Computed values

B$_\text{C}$ (site 2 of 2) in 4H-carborundum (substitution level 1/16) was studied in r²SCAN, where its lattice constant a equals 3.086 Å, its lattice constant c equals 10.16 Å, its mean distance from the doped site to its 4 nearest neighbours equals 1.944 Å and its change in volume per atom equals 1.421 %.